Simulation summary

We ran HSE on the (110) surface of BaAu2Si (I41/amd) (3.8 Å film) and found that its theoretical band gap is 0.50 eV.

We ran r2SCAN+rVV10 on a Zn dopant on a Cu site (Zn_{Cu}) in YCu₆O₈Cl (#225) (1 in 12) and found that its substitution energy E_sub is -1.37 eV.

We ran GGA-PBEsol on a neutral Mg vacancy in MgAuF5 (P-1) (28-atom cell, from the pure elements) (remark: doubtful) and found that its ΔEf is 11.83 eV.

We ran r²SCAN on a neutral Ti vacancy (V_{Ti}) in Ti₆N₂O (#162) (27-atom cell, from the pure elements) and found that its ΔEf is 3.71 eV.

When barium strontium tin fluoride (BaSrSn₂F₁₂) (#166) is calculated with HSE, the median optical transition energy E_med is 16.32 eV.

When Ti₄SnC₂Se (112̄0) (#187) (4.8 Å film) is calculated with r²SCAN, the near-Fermi-level density of states (DOS, window half-width ≈ 0.2 eV) is 0.334 states/eV per atom.

When the (100) surface of Y2Sc2Ge2N (I4/mmm) (10.6 Å film) is calculated with DFT-LDA (remark: doubtful: it includes the strain energy of another functional's geometry), the surface energy σ is 1.69 J/m2.

We ran EAM (force field) on the (101̄0) surface of Ta-W compound Ta₄W₅ (#164) (15.7 Å film) and found that its surface energy σ is 2.69 J/m2.

We ran HISS on a nanosheet of Sb₂SSeTe (#12) (3 layers) and found that its theoretical minimum vertical band gap is 0.502 eV.

When a neutral Cd vacancy (V_{Cd}) (site 2 of 3) in cadmium mercury telluride (Cd₃Hg₂Te₅) (#8) (30-atom cell) is calculated with HSE, the theoretical largest eigenvalue gap in the neighborhood of the Fermi level is 0.900 eV and the theoretical energy gap between occupied and unoccupied states is 0.000 eV.

When HfZrN₂O (#107) is calculated with TPSSh, the theoretical band gap is 2.53 eV.

When a Nb dopant on a Bi site (Nb_{Bi}) in GeBi₂Te₄ (#166) (1 in 8) is calculated with MS2, the total spin moment per cell is 2 μ_B and the max. atomic spin moment ms is 1.608 μ_B.

We ran r2SCAN+SOC on the (101) surface of Rh3Si (I4/mcm) (6.5 Å film) and found that its near-Fermi-level density of states (DOS, window half-width ≈ 0.2 eV) is 0.968 states/eV per atom.

We ran MACE-MPA-0 (machine-learned potential) on hafnium nitride (Hf₂N) (#164) and found that its volume per atom is 15.6 Å3/atom.

We ran v2-sregTM on copper rhodium iodide (Cu₂RhI₆) (#148) and found that its theoretical band gap is 0.00 eV.

When SnGe₄S₂Te₃ (#8) is calculated with HSE12, the theoretical largest eigenvalue gap in the neighborhood of the Fermi level is 0.717 eV and the theoretical energy gap between occupied and unoccupied states is 0.717 eV.